Computed values

| Formula | Space group | System | Method | Result |
|---|---|---|---|---|
| LiSr2CuBi2 | P-6m2 | - | TPSSh | calculated band gap 0.3 eV |
| AgZn2AlO4 | I-42m | - | DFT-LDA | formation energy -1.9 eV per atom |
| Pd2In3 | P-3m1 | -0.8% isotropic strain within the (0001) plane | TM | calculated band gap 0.0 eV |
| LaNi2Ge2 | I4/mmm | - | hybrid DFT (HSE06) | density of states within about 0.2 eV of the Fermi level 0.561 states/eV per atom |